zinc-blende CdTe (F-43m) by GGA-PBE → shear modulus (Hill average) 12.25 GPa, Young's modulus (Hill average) 33.23 GPa, elastic constant C11 48.16 GPa, elastic constant C12 33.74 GPa, elastic constant C44 17.48 GPa, Poisson's ratio (Hill average) 0.356; vs expt.: shear modulus 14.2 GPa, Young's modulus 37 GPa (zincblende), C11 52.5 GPa, C12 36.5 GPa (single crystal, 293 K, ultrasonic), C44 20.61 GPa (zinc blende, 77 K), Poisson's ratio 0.4
ordered In0.6Ga0.2Al0.2As (R3m, rhombohedral) by MACE-MPA-0 (machine-learned potential) → shear modulus (Hill average) 23.02 GPa, Young's modulus (Hill average) 60.66 GPa, elastic constant C11 92.81 GPa, elastic constant C12 39.30 GPa, elastic constant C13 32.29 GPa, elastic constant C33 104.8 GPa
Al2CoRu (P4/mmm, tetragonal) by SevenNet-0 (machine-learned potential) → shear modulus (Hill average) 55.78 GPa, Young's modulus (Hill average) 152.7 GPa, elastic constant C11 253.3 GPa, elastic constant C12 169.6 GPa, elastic constant C13 168.2 GPa, elastic constant C33 231.4 GPa
AgGaTe2 (I-42d) by r²SCAN → shear modulus (Hill average) 18.75 GPa, Young's modulus (Hill average) 49.60 GPa, elastic constant C11 64.11 GPa, elastic constant C12 37.09 GPa, elastic constant C13 39.18 GPa, elastic constant C33 60.25 GPa
HfZr2Si3N8 (P1) by PET-OMat-S (machine-learned potential) → shear modulus (Hill average) 74.19 GPa, Young's modulus (Hill average) 191.6 GPa, highest zone-centre vibration of the computed cell 894.0 cm⁻¹, energy of mixing from Hf3Si3N8 and Zr3Si3N8 in the R3 structure 0.246 meV/atom, Poisson's ratio (Hill average) 0.291, longitudinal speed of sound in a polycrystal 6.754 km/s
Zn3SSeTe (P3m1) by Stillinger-Weber (force field) → shear modulus (Hill average) 36.53 GPa, Young's modulus (Hill average) 96.70 GPa, elastic constant C11 163.0 GPa, elastic constant C12 77.35 GPa, elastic constant C13 56.78 GPa, elastic constant C33 126.4 GPa
ordered PbSe0.75S0.25 (Pm-3m, cubic) by PET-OMat-S (machine-learned potential) → shear modulus (Hill average) 23.67 GPa, Young's modulus (Hill average) 60.73 GPa, energy of mixing from PbS and PbSe in the Fm-3m structure 9.560 meV/atom, Poisson's ratio (Hill average) 0.283, longitudinal speed of sound in a polycrystal 3.170 km/s, transverse speed of sound in a polycrystal 1.744 km/s
AgK2As (Cmcm, orthorhombic) by PET-OMAD-S+D3(BJ) (machine-learned potential) → shear modulus (Hill average) 16.02 GPa, Young's modulus (Hill average) 39.91 GPa, Poisson's ratio (Hill average) 0.246, longitudinal speed of sound in a polycrystal 3.419 km/s, transverse speed of sound in a polycrystal 1.984 km/s, elastic Debye temperature 219.5 K
SnCdPAs (R3m, rhombohedral) by PET-OMAD-S (machine-learned potential) → shear modulus (Hill average) 14.96 GPa, Young's modulus (Hill average) 41.19 GPa, elastic constant C11 77.04 GPa, elastic constant C12 52.97 GPa, elastic constant C13 38.51 GPa, elastic constant C33 88.29 GPa
ordered In0.5Ga0.5P0.75As0.25 (Cmm2, orthorhombic) by r²SCAN → shear modulus (Hill average) 41.55 GPa, Young's modulus (Hill average) 104.9 GPa, Poisson's ratio (Hill average) 0.262, Vickers hardness (empirical estimate) 6.274 GPa, longitudinal speed of sound in a polycrystal 5.214 km/s, transverse speed of sound in a polycrystal 2.961 km/s
ordered GaSb0.5P0.5 (P-4m2, tetragonal) by PET-OMat-S (machine-learned potential) → shear modulus (Hill average) 36.36 GPa, Young's modulus (Hill average) 89.65 GPa, energy of mixing from GaSb and GaP in the F-43m structure 69.11 meV/atom, Poisson's ratio (Hill average) 0.233, longitudinal speed of sound in a polycrystal 4.661 km/s, transverse speed of sound in a polycrystal 2.751 km/s
In3PAsSb (P3m1, trigonal) by MACE-MPA-0 (machine-learned potential) → shear modulus (Hill average) 19.29 GPa, Young's modulus (Hill average) 51.28 GPa, elastic constant C11 81.47 GPa, elastic constant C12 36.31 GPa, elastic constant C13 31.77 GPa, elastic constant C33 87.61 GPa
Pb3S2Se (P-3m1, trigonal) by MACE-MPA-0 (machine-learned potential) → shear modulus (Hill average) 23.51 GPa, Young's modulus (Hill average) 60.52 GPa, elastic constant C11 76.80 GPa, elastic constant C12 27.72 GPa, elastic constant C13 37.37 GPa, elastic constant C33 68.30 GPa
PdFe (R-3m, rhombohedral) by PET-OMat-S (machine-learned potential) → shear modulus (Hill average) 62.03 GPa, Young's modulus (Hill average) 164.6 GPa, elastic constant C11 241.2 GPa, elastic constant C12 122.0 GPa, elastic constant C13 97.70 GPa, elastic constant C33 311.4 GPa
monoclinic NbYO4 by SevenNet-0 (machine-learned potential) → shear modulus (Hill average) 50.82 GPa, Young's modulus (Hill average) 134.9 GPa, Poisson's ratio (Hill average) 0.328, longitudinal speed of sound in a polycrystal 6.104 km/s, transverse speed of sound in a polycrystal 3.091 km/s, elastic Debye temperature 441.1 K
SnZrSr2O6 (P4/mmm, tetragonal) by MACE-MPA-0 (machine-learned potential) → shear modulus (Hill average) 83.60 GPa, Young's modulus (Hill average) 210.4 GPa, elastic constant C11 255.6 GPa, elastic constant C12 110.9 GPa, elastic constant C13 72.97 GPa, elastic constant C33 280.5 GPa